DFT results

- Sr4Au2N (I4/mmm): r²SCAN states at the Fermi level 0.42 per eV per atom
- Hf₂OsH₂ (I4/mmm): r²SCAN states at the Fermi level 0.12 per eV per atom
- NdIrP (I4₁md): r²SCAN states at the Fermi level 0.55 per eV per atom
- GaTi₃VSe₈ (R3m): r²SCAN states at the Fermi level 0.19 per eV per atom
- BaPd₃Sb₂ (C2/m): r²SCAN states at the Fermi level 0.44 per eV per atom
- Ag₃BiCd₂O₆ (C2/m): r²SCAN states at the Fermi level 0.044 per eV per atom
- Nb₂PdSe₄S₂ (C2/m): r2SCAN+rVV10 states at the Fermi level 0.16 per eV per atom
- Ta3AlB8 (P6/mmm): r²SCAN states at the Fermi level 0.23 per eV per atom
- Sc₆Rh₇Ga₁₆ (Fm3̄m): r²SCAN states at the Fermi level 0.54 per eV per atom
- BaPdZnIn₂ (P4/nmm): r²SCAN states at the Fermi level 0.64 per eV per atom
- La₃Pd₂Au₄ (C2/m): r²SCAN states at the Fermi level 0.63 per eV per atom
- La₂Pd₃PtGe₄ (P4̄m2): r²SCAN states at the Fermi level 0.56 per eV per atom